Simulation summary

Q: What does GGA-PBEsol give for Ga3B5N7P [P3m1]?
A: The mean electron mass is 0.88 electron masses.

Task: estimate the MACE-MPA-0 (machine-learned potential) result for Cd5SSeTe3 [R3m].
Answer: volume 33 Å³ per atom

Q: What does PET-OMat-S (machine-learned potential) give for ZnPd2MnSc4 [R-3m]?
A: The volume is 18 Å³ per atom.

Q: What does RS-DDH give for PbGe4SiN8 [I-4]?
A: The theoretical smallest direct gap is 2.585 eV.

Q: What does AM05 give for K2Li2HfS4 [C2/m] (remark: doubtful)?
A: The hole mass (harmonic mean over directions) is 0.710 m_e.

Task: estimate the r²SCAN result for InAl4P2Sb3 [Imm2].
Answer: hole mass (harmonic mean over directions) 0.232 m_e

Q: What does r²SCAN give for GaCo4Fe8Ge3 [P-43m]?
A: The elastic constant C44 is 139.3 GPa, the largest spin moment on one atom is 2.842 μB, the Poisson's ratio (Hill average) is 0.312, the longitudinal speed of sound in a polycrystal is 5.708 km/s, the transverse speed of sound in a polycrystal is 2.984 km/s and the elastic Debye temperature is 439.1 K.

Task: estimate the PBEsol+DMFT result for Mn3Al2Sn [Cmmm].
Answer: largest lasting moment of a d shell in the paramagnet 2.471 μB and largest instantaneous moment of a d shell 2.893 μB

Q: What does LDA give for Nb3Sb2 [R-3m] (at a pressure of 2 GPa)?
A: The density of states within about 0.2 eV of the Fermi level is 0.699 states/eV per atom.

Task: estimate the GGA-PBEsol result for NiUBa2O6 [Fm-3m].
Answer: bulk modulus 129 GPa

Q: What does r2SCAN-L give for α-CrSr2O4 (spin-parallel state)?
A: The density of states within about 0.4 eV of the Fermi level is 0.349 states/eV per atom, the spin polarisation near the Fermi level is 99.35 % and the largest spin moment on one atom is 1.861 μB.

Q: What does GGA-PBEsol give for Pt9FeCr2 [P4/mmm]?
A: The volume is 14 Å³ per atom.

Task: estimate the GGA-PBEsol result for BaCuPS4 [I-4] (remark: doubtful).
Answer: hole mass (harmonic mean over directions) 3.316 m_e

Task: estimate the PBEsol+DMFT result for La3RhIn3Sn2 [P-62m].
Answer: largest lasting moment of a d shell in the paramagnet 0.071 μB, largest instantaneous moment of a d shell 1.206 μB and mass enhancement of the quasiparticles 1.035

Q: What does PBEsol+DMFT give for wolframite-type FeVO4 [P2/c]?
A: The largest lasting moment of a d shell in the paramagnet is 4.595 μB and the largest instantaneous moment of a d shell is 4.638 μB.

Task: estimate the HSE06 result for Zn3Cd3Se5Te [P3m1] ((0001) plane strained biaxially by +0.8%).
Answer: lattice constant a 4.267 Å, lattice constant c 20.77 Å, density 5.352 g/cm³, mean distance to the nearest neighbour 2.549 Å, shortest distance from Se to its first shell of neighbours 2.465 Å and longest distance from Se to its first shell of neighbours 2.660 Å